{"compound": "gas-phase reaction AlH2(OiPr) → AlH2(OH) + propene", "method": "ωB97M(2)//PBE0-D3(BJ)", "remark": "not checked against measurements", "activation enthalpy at 298 K (one step) [kJ/mol]": 260.7}
{"compound": "gas-phase reaction vtms → SiH(CH3)3 + C2H2", "system": "vtms: vinyltrimethylsilane, SiC5H12", "method": "ωB97M-V//PBE0-D3(BJ)", "remark": "this method missed its lab check on main-group barriers", "activation enthalpy at 298 K (one step) [kJ/mol]": 371.4}
{"compound": "gas-phase oxidative addition MoCp(CO)(NO) + SiH2Cl2 → Mo(SiH2Cl)CpCl(CO)(NO)", "method": "PBE0-D3(BJ)//ωB97X-D3(BJ) (ωB97X-V for some structures)", "remark": "the same calculation in ωB97M-V missed its lab check on activation energies", "activation enthalpy at 298 K (from separated reactants, singlet path) [kJ/mol]": -70.1}
{"compound": "the gas-phase reaction SnI4 + HF → SnFI3 + HI", "method": "ωB97M(2)//PBE0-D3(BJ)", "remark": "not checked against measurements; the barrier from the reactants' complex may be much higher", "activation enthalpy at 298 K (one step, from separated reactants) [kJ/mol]": 94.0}
{"compound": "gas-phase formation of CuI and SiH2ClI from CuCl and SiH2I2 via ligand exchange", "method": "ωB97M-V//ωB97X-D3(BJ)", "remark": "not checked against measurements", "activation enthalpy at 298 K (from separated reactants, singlet path) [kJ/mol]": -31.2}
{"compound": "the gas-phase reaction Sc(vinyl)3 → ScH(vinyl)2 + C2H2", "method": "r2SCAN-D4//PBE0-D3(BJ)", "remark": "not checked against measurements; the saddle lies below the separated products", "activation enthalpy at 298 K (one step) [kJ/mol]": 151.3}
{"compound": "gas-phase formation of Ir(HCOO)(CO)3 and CH3CHCH2 from Ir(CH2CHCH2)(CO)3 and HCOOH by protonolysis", "method": "PBE0-D3(BJ)//ωB97X-D3(BJ)", "remark": "the same calculation in ωB97M-V missed its lab check on activation energies", "activation enthalpy at 298 K (from separated reactants, singlet path) [kJ/mol]": 91.7}
{"compound": "the gas-phase protolysis SiHCl3 + N2H4 → SiCl3NHNH2 + H2", "method": "PW6B95-D3(BJ)//ωB97X-D3(BJ)", "remark": "the same calculation in ωB97M-V missed its lab check on activation energies", "activation enthalpy at 298 K (from separated reactants, singlet path) [kJ/mol]": 132.2}
{"compound": "gas-phase reaction RhCp(cod) + H2 → RhH(cod) + CpH", "system": "cod: 1,5-cyclooctadiene", "method": "ωB97M-V//PBE0-D3(BJ)", "remark": "not checked against measurements; the saddle lies below the separated products; oxidative addition wasn't searched", "activation enthalpy at 298 K (one step, from separated reactants) [kJ/mol]": 160.5, "Gibbs energy of activation at 298 K and 1 bar (one step, from separated reactants) [kJ/mol]": 196, "Gibbs energy of activation at 500 K and 1 bar (one step, from separated reactants) [kJ/mol]": 222, "Gibbs energy of activation at 700 K and 1 bar (one step, from separated reactants) [kJ/mol]": 248}
{"compound": "gas-phase reaction Al(dmap)(CH3)2 → Al(CH3N(CH2)CH2CH(CH3)O)(CH3) + CH4", "system": "dmap: 1-dimethylamino-2-propoxide", "method": "optB88-vdW//PBE0-D3(BJ)", "remark": "the same calculation in ωB97M-V missed its lab check on main-group barriers", "activation enthalpy at 298 K (one step) [kJ/mol]": 223.0}
{"compound": "gas-phase reaction Hf(MeCp)(OtBu)3 → Hf(MeCp)(OH)(OtBu)2 + Me2C=CH2", "method": "r2SCAN-D4//PBE0-D3(BJ)", "remark": "not checked against measurements", "activation enthalpy at 298 K (one step) [kJ/mol]": 226.8}
{"compound": "gas-phase reaction WO(NMe2)4 → W(O)H(NMe2)3 + MeN=CH2", "method": "ωB97M-V//PBE0-D3(BJ)", "remark": "not checked against measurements", "activation enthalpy at 298 K (one step) [kJ/mol]": 153.5, "Gibbs energy of activation at 298 K and 1 bar (one step) [kJ/mol]": 160, "Gibbs energy of activation at 500 K and 1 bar (one step) [kJ/mol]": 164, "Gibbs energy of activation at 700 K and 1 bar (one step) [kJ/mol]": 167}
{"compound": "the gas-phase reaction BH2OH → BHO + H2", "method": "optB88-vdW//PBE0-D3(BJ)", "remark": "the same calculation in ωB97M-V missed its lab check on main-group barriers", "activation enthalpy at 298 K (one step) [kJ/mol]": 209.9}
{"compound": "gas-phase reaction TaCl4(OiPr) → TaCl4(OH) + propene", "method": "ωB97M-V//PBE0-D3(BJ)", "remark": "not checked against measurements", "activation enthalpy at 298 K (one step) [kJ/mol]": 150.7, "Gibbs energy of activation at 298 K and 1 bar (one step) [kJ/mol]": 148, "Gibbs energy of activation at 500 K and 1 bar (one step) [kJ/mol]": 145, "Gibbs energy of activation at 700 K and 1 bar (one step) [kJ/mol]": 142}
{"compound": "the gas-phase protolysis Co(CH2CHCH2)(CO)3 + N2H4 → Co(NH2NH)(CO)3 + CH3CHCH2", "method": "ωB97M-V//ωB97X-D3(BJ)", "remark": "this method missed its lab check on activation energies", "activation enthalpy at 298 K (from separated reactants, singlet path) [kJ/mol]": 99.4}
{"compound": "gas-phase reaction ZrCl3(OiPr) → ZrCl3(OH) + propene", "method": "ωB97M-V//PBE0-D3(BJ) in PySCF", "remark": "not checked against measurements", "activation enthalpy at 298 K (one step) [kJ/mol]": 223.9}
{"compound": "the gas-phase reaction Si(NMe2)4 + H2O → Si(NMe2)3(OH) + HNMe2", "method": "ωB97M(2)//PBE0-D3(BJ)", "remark": "not checked against measurements; the barrier from the reactants' complex may be much higher", "activation enthalpy at 298 K (one step, from separated reactants) [kJ/mol]": 101.0}
{"compound": "gas-phase reaction ZrCp2(OiPr)2 → ZrCp2H(OiPr) + Me2CO", "method": "PBE0-D3(BJ)", "remark": "not checked against measurements", "activation enthalpy at 298 K (one step) [kJ/mol]": 196.6, "activation entropy at 298 K and 1 bar (one step) [J/(mol K)]": -10}
{"compound": "the gas-phase reaction H2O + cyclo[OSiH2OSiH2OSiH2OSiH2] → HOSiH2OSiH2OSiH2OSiH2OH", "system": "second reactant: a molecular model of a siloxane ring of four Si; surface modeled: silica", "method": "ωB97M-V//ωB97X-D3(BJ)", "remark": "not checked against measurements", "activation enthalpy at 298 K (from separated reactants, singlet path) [kJ/mol]": 103.4}
{"compound": "gas-phase reaction Si(CH3)2(N(CH3)2)2 + HOSiH2OSiH2OH → Si(CH3)2(N(CH3)2)(OSiH2OSiH2OH) + HN(CH3)2", "system": "second reactant: a molecular model of a pair of neighbouring silanols; surface modeled: silica", "method": "PW6B95-D3(BJ)//ωB97X-D3(BJ)", "remark": "not checked against measurements; a proton relay through the neighboring OH wasn't searched, and can be far lower; part of the path wasn't followed, so the barrier may be higher", "activation enthalpy at 298 K (from separated reactants, singlet path) [kJ/mol]": 20.0}
{"compound": "gas-phase formation of MoO(OOH)Cl3 and HCl from MoOCl4 and H2O2 by protonolysis", "method": "CCSD(T)//ωB97X-D3(BJ)", "remark": "the same calculation in ωB97M-V missed its lab check on activation energies; its basis overbinds saddles with such heavy atoms, so the barrier is probably too low", "activation enthalpy at 298 K (from separated reactants, singlet path) [kJ/mol]": 22.9}
{"compound": "gas-phase reaction Hf(iBu)(NMe2)3 → HfH(NMe2)3 + Me2C=CH2", "method": "PBE0-D3(BJ)", "remark": "not checked against measurements", "activation enthalpy at 298 K (one step) [kJ/mol]": 125.2, "activation entropy at 298 K and 1 bar (one step) [J/(mol K)]": -17}
{"compound": "gas-phase abstraction MoH2Cp2 + OH → MoHCp2 + H2O", "method": "PW6B95-D3(BJ)//ωB97X-D3(BJ)", "remark": "the same calculation in ωB97M-V missed its lab check on activation energies", "activation enthalpy at 298 K (from separated reactants, doublet path) [kJ/mol]": -29.6}
{"compound": "gas-phase reaction AlH2(CH3CH(CH3)O) → AlH2(CH3) + CH3CHO", "method": "optB88-vdW//PBE0-D3(BJ)", "remark": "the same calculation in ωB97M-V missed its lab check on main-group barriers; the saddle lies below the separated products", "activation enthalpy at 298 K (one step) [kJ/mol]": 139.8}